Simulation summary

Task: estimate the hybrid DFT (HSE06) result for rhombohedral NaMgCd₃P₃ [R3m, rhombohedral].
Answer: calculated E_gap 1.02 eV

Task: estimate the r2SCAN+rVV10 result for orthorhombic (NH₄)₂S₄ [P2₁2₁2, orthorhombic].
Answer: calculated E_gap 2.34 eV

Task: estimate the hybrid DFT (HSE06) result for Ba3Ag3Bi2Sb [P3m1].
Answer: calculated E_gap 0.07 eV

Q: What does GW (G0W0 from HSE06) give for tetragonal silicon (Si) [P4₁2₁2, tetragonal] (start: HSE06)?
A: The calculated E_gap is 2.00 eV.
When Si (adamantine, Fd-3m) is measured, the band gap is 1.12 eV (300 K).

Task: estimate the DFT (r2SCAN) result for KRa2NpO6 [I4/m].
Answer: calculated E_gap 1.46 eV

Task: estimate the r2SCANh result for monoclinic ScOF [P21/c].
Answer: calculated E_gap 6.04 eV

Q: What does hybrid DFT (HSE06) give for Ac2O2(NO3)I [P4bm]?
A: The calculated E_gap is 3.41 eV.

Task: estimate the DFT (r2SCAN) result for triclinic NaAgAs₂S₄ [P1, triclinic].
Answer: calculated E_gap 1.25 eV

Q: What does r2SCAN+rVV10 give for NiGa2Se4 [P-3m1]?
A: The calculated E_gap is 0.93 eV.

Q: What does r2SCAN+rVV10 give for tetragonal Sr₂OTe [P4/nmm, tetragonal]?
A: The calculated E_gap is 2.31 eV.

Task: estimate the DFT (r2SCAN) result for rhombohedral Hg₃FeSe₄ [R3m, rhombohedral].
Answer: calculated E_gap 0.00 eV

Task: estimate the r2SCAN+rVV10 result for rhombohedral Ag₂Y₂MgTe₅ [R3m, rhombohedral].
Answer: calculated E_gap 1.23 eV